Simulation summary

DFT (LDA) run on antiparallel bilayer of Sb2Te3 sliding from AbCaB CbAcB to AbCaB AcBaC stacking, stacking listed bottom to top, anions in uppercase (remark: the same calculation in r2SCAN+rVV10 missed its lab check) finished: width of a shear domain wall (Frenkel-Kontorova model) = 2.80 nm
DFT (r2SCAN) run on CoSi2 (space group Fm-3m), Ir_i diffusion (remark: not checked against measurements) finished: migration barrier (in all three dimensions) = 3.04 eV, solution energy at the highest saddle (against bulk Ir) = 2.25 eV